a-SiO₂ (4.1 OH/nm²), inhibitor layer of 1,3-diisopropylimidazol-2-ylidene (bound by IiPr + H* → C9H17N2*), simulation cell cross-section 1.45 nm² by optB88-vdW//r²SCAN+rVV10 (remark: r2SCAN+rVV10 missed its lab check on layers' densities and losses; one more molecule would fit; one patch of a glass that a learned potential made; the slab has a lower form) -> saturation coverage (until sites run out or further molecules gain over 0.6 eV less than the first) 0.7 molecules per nm²